Computed values

At the r²SCAN level, ScGaAl3As5 [Imm2] shows a theoretical band gap of 1.4 eV.
According to r²SCAN, cubic barium oxide (BaO) [F-43m] has a theoretical band gap of 2.7 eV. In the lab, BaO (Fm-3m) shows a band gap of 3.9 eV.
According to HSE06+D3(BJ), orthorhombic sulphur dioxide (SO2) [Aea2] has a theoretical band gap of 4.3 eV.
According to PBEsol+SOC, trigonal RbGeSbBr6 [P312] (-1% uniaxial strain along [0001]) has a theoretical band gap of 2.4 eV.